Simulation summary

Formula	Space group	Case	Theory	Remark	Result	experiment
Ba<sub>6</sub>Ti<sub>3</sub>O<sub>14</sub>	C2/c	-	r²SCAN+rVV10	-	net magnetic moment 0.0 μB/atom	-
Fe<sub>3</sub>Mn<sub>3</sub>Zr<sub>4</sub>Si<sub>2</sub>	P-6m2	-	r2SCAN meta-GGA	-	net magnetic moment 0.5 μB/atom	-
Sr<sub>7</sub>Si<sub>21</sub>N<sub>32</sub>	Cm	-	r2SCAN meta-GGA	-	volume 12 Å³/atom	-
Pb3ZrO8	P2	-	HSE06 hybrid DFT	-	net magnetic moment 0.0 μB/atom	-
Sr<sub>5</sub>O<sub>4</sub>(001) surface	C2/m	-	r²SCAN+rVV10	-	adsorption energy of O by the try's functional -3.98 eV	-
Sn<sub>8</sub>In<sub>3</sub>Ir<sub>9</sub>K<sub>3</sub>	P-6m2	-	r²SCAN+rVV10	the magnetic order is undecided	net magnetic moment 0.0 μB/atom	-
Na3AuO2	Ibam	-	HSE06 hybrid DFT	-	calculated least direct gap 2.59 eV; calculated band gap with spin-orbit coupling 2.34 eV	-
Zn<sub>7</sub>HgS<sub>8</sub>	P3m1	-	r²SCAN+rVV10	-	shear modulus 31 GPa; Young's modulus 82 GPa	-
boron nitride (BN)	P6<sub>3</sub>mc	-	r²SCAN+D4	-	bulk modulus 397 GPa	BN (zinc blende, F-43m): bulk modulus = 400 GPa (300 K)
cadmium telluride (CdTe)	-	(110) surface	r²SCAN+rVV10	-	ionization energy 5.5 eV	ionisation energy = 5.78 eV ((110) face, photothreshold)
Ga<sub>2</sub>MgCuSi<sub>3</sub>BN<sub>8</sub>	Pc	Fe substituting for Ga (Fe<sub>Ga</sub>)	r²SCAN, against HSE06's band edges	-	defect's acceptor level, above the valence-band top 1.85 eV; defect's deepest level, from the nearer band edge 1.75 eV	-
W<sub>4</sub>Ga<sub>2</sub>Mg<sub>3</sub>O<sub>18</sub>	P321	NM calculation	r2SCAN meta-GGA	-	density 6.90 g/cm³; cohesive energy 5.84 eV/atom	-
Ca3Y2Si3O12	Ia-3d	-	HSE06 hybrid DFT	-	calculated least direct gap 5.67 eV	-
PtLa	P6<sub>3</sub>/mmc	-	r2SCAN meta-GGA	-	shear modulus 23 GPa; Young's modulus 64 GPa	-
Heusler InTiCu<sub>2</sub>	Fm-3m	-	r2SCAN meta-GGA	-	shear modulus 53 GPa; Young's modulus 141 GPa	-
Zn<sub>8</sub>Mg<sub>63</sub>SiN<sub>48</sub>	P3	-	HSE06 hybrid DFT	-	calculated band gap 0.7 eV	-
Nb<sub>4</sub>Be<sub>4</sub>N<sub>7</sub>(0001) surface	P6<sub>3</sub>/m	-	r2SCAN meta-GGA	-	surface energy 1.9 J/m2	-
RhTa	P4/mmm	-	r2SCAN meta-GGA	-	formation energy -0.5 eV/atom	-
Sc5Hf6N12	C2/m	-	r2SCAN meta-GGA	-	net magnetic moment 0.0 μB/atom	-
Hf<sub>6</sub>O<sub>11</sub>F<sub>2</sub>	P-1	-	r2SCAN meta-GGA	-	shear modulus 81 GPa; Young's modulus 201 GPa	-
Na<sub>2</sub>RbPO<sub>4</sub>	I-42m	-	r2SCAN meta-GGA	-	net magnetic moment 0.0 μB/atom	-
Ga<sub>7</sub>Cu<sub>2</sub>Co(102) surface	P4/mnc	NM calculation	r2SCAN meta-GGA	-	surface energy 0.9 J/m2	-
ZnLa<sub>2</sub>BaO<sub>5</sub>	I4/mcm	face: (0 0 1)	r²SCAN, with faces that a learned potential relaxed and DFT didn't	-	formation energy of a 5 nm particle, from slabs that a learned potential relaxed and DFT didn't -2.925 eV per atom	-
Sc4Se5S	C2/m	-	r2SCAN meta-GGA	-	bulk modulus 51 GPa	-